First-principles data

Task: estimate the DFT-PBEsol result for AlGa3P4 (space group P3m1) (+2% uniaxial deformation along [0001], cell otherwise fixed).
Answer: lowest zone-center optical phonon frequency (negative if imaginary) 63.25 1/cm, average high-frequency dielectric constant 10.03 and isotropically averaged refractive index n(λ → ∞) 3.167

Task: estimate the DFT-PBE result for Ag3Co (space group Pmmm).
Answer: atomic volume 16.4 Å^3/atom

Task: estimate the MEAM (force field) result for NiFe5 (space group R-3m) (biaxial ε∥ = +0.8%, (11-20) plane).
Answer: E(ε) − E(0) 0.677 meV per atom and mean biaxial stress (tension positive) 0.944 GPa

Task: estimate the PBE+D3(BJ) result for Pt3Se4Te2 (space group P-3m1) (P-3m1-type order, 33% pairs of dissimilar atoms).
Answer: relative energy vs. P3m1 ordering 5.399 meV per atom

Q: What does PBE+D3(BJ) give for MoTiSe4 (space group Pmma) (at p = 1 GPa)?
A: The atomic volume is 19.8 Å^3/atom.

Q: What does DFT-PBE give for Mn2Mg2N (space group P4/mmm) (+1.5% uniaxial deformation along [100]) (remark: not the ground state)?
A: The calculated band gap is 0.00 eV.

Q: What does hybrid DFT (HSE06) give for ZrSiC2 (space group P3m1) (biaxial ε∥ = +2%, (0001) plane)?
A: The calculated band gap is 1.53 eV.

Q: What does PET-OMAD-S (machine-learned potential) give for WTeO6 (space group P4/mbm)?
A: The atomic volume is 13.7 Å^3/atom.

Q: What does MS2 give for AlY2ScO6 (space group R3) (remark: doubtful)?
A: The effective mass of electrons is 1.98 m₀.

Q: What does PET-OMat-S (machine-learned potential) give for anti-Ruddlesden-Popper Sr4Sb2O (space group I4/mmm)?
A: The atomic volume is 31.2 Å^3/atom.

Task: estimate the DFT (LDA) result for VGeSi (space group F222) (biaxial ε∥ = +0.8%, (010) plane).
Answer: atomic volume 13.3 Å^3/atom

Task: estimate the DFT-PBEsol result for ZrHf4CN4 (space group Imm2) (biaxial ε∥ = -0.8%, (001) plane).
Answer: calculated band gap 0.00 eV

Task: estimate the vdW-DF-cx result for MnCuSb (space group I-4m2).
Answer: magnetic moment 0.00 Bohr magnetons per atom

Q: What does PET-MAD-S 1.6 (machine-learned potential) give for AlGaP2 (space group R3m)?
A: The isotropic shear modulus μ (Hill approximation) is 48.37 GPa, the Young's modulus (Voigt–Reuss–Hill average) is 120.7 GPa, the elastic tensor component C11 is 153.6 GPa, the elastic tensor component C12 is 47.21 GPa, the elastic tensor component C13 is 37.57 GPa and the elastic tensor component C33 is 164.7 GPa.

Q: What does DFT (r2SCAN) give for VLa3SrO8 (space group Cmcm)?
A: The magnetic moment is 0.00 Bohr magnetons per atom.

Q: What does DFT-PBEsol give for BaSc2HfO6 (space group I-42m)?
A: The ΔEf is -3.29 eV per atom.

Q: What does DFT-PBEsol give for Cs2HfS3 (space group P21/m) (-1.5% uniaxial strain along [001])?
A: The atomic volume is 28.3 Å^3/atom.

Task: estimate the PBE+D3(BJ) result for beta-quartz GeO2 (space group P6222) (remark: doubtful: it includes the strain energy of another functional's geometry).
Answer: E − E(Pccn) 8.91 meV per atom

Task: estimate the LAK result for Zr3VN4 (space group Pm-3m).
Answer: N(E) within ~0.4 eV of EF 0.196 states/eV per atom and largest on-site spin moment 2.227 μ_B

Task: estimate the DFT-PBEsol result for In2Ga (space group P-3m1) (remark: without LO-TO splitting).
Answer: highest-frequency Γ mode without LO–TO splitting 118 1/cm

Task: estimate the PBE+D3 result for Au7Cu (space group C2/m) (+3% biaxial strain in the (100) plane) (remark: doubtful: the k-mesh, or the interpolation on it, may be too coarse).
Answer: N(E) within ~0.2 eV of EF 0.291 states/eV per atom

Q: What does MACE-MPA-0 (machine-learned potential) give for TiZrS4 (space group Cmmm)?
A: The atomic volume is 21.4 Å^3/atom.

Task: estimate the DFT-PBEsol result for HgMgTe2 (space group P4/mmm).
Answer: elastic tensor component C33 94.89 GPa, elastic tensor component C44 17.09 GPa, ν (Hill average) 0.315, longitudinal wave speed cL in a polycrystal 3.389 km s⁻¹, vt (polycrystal) 1.761 km s⁻¹ and Debye temperature from elastic constants 196.4 K

Q: What does DFT (r2SCAN) give for NaCl-type CsBr?
A: The atomic volume is 49.0 Å^3/atom.